A Si atom (bonded to 1 O at 1.65 Å and 3 Si at 2.35 to 2.54 Å; 1.4 Å from the defect's centre; 0.9 Å into the Si from the interface) at an O vacancy (charge 0; 0.4 Å into the Si from the interface) in a stack of SiO<sub>2</sub>/Si(001) under 1.5% biaxial compressive strain was studied in r2SCAN ΔSCF on HSE06 geometries (remark: atoms' shifts narrowly missed their lab check; one small model of the interface; the frozen core made Si's shifts 12% too large in test molecules), where its Si 2p CLS vs. the average BE inside defect-free Si equals 1.16 eV. Within PBEsol ΔSCF on HSE06 geometries, a Si atom (bonded to 1 O at 1.64 Å and 3 C at 1.88 to 1.89 Å; 2.2 Å from the defect's centre; 0.3 Å into the 4H-SiC from the interface at the C face (000-1) of 4H-SiC) at interstitial C (charge 0; 2.4 Å into the 4H-SiC from the interface at the C face (000-1) of 4H-SiC) in a stack of 4H-SiC with SiO<sub>2</sub> films on its polar faces (remark: atoms' shifts narrowly missed their lab check; one small model of the interface; the frozen core made Si's shifts 12% too large in test molecules) is found to have a ΔBE (Si 2p, same atom, with defect minus without) of 0.71 eV, a Si 2p chemical shift due to initial-state effects, relative to the same atom in the defect-free system of 0.58 eV and a core-hole screening contribution to the Si 2p shift with respect to the same atom in the absence of the defect of 0.13 eV.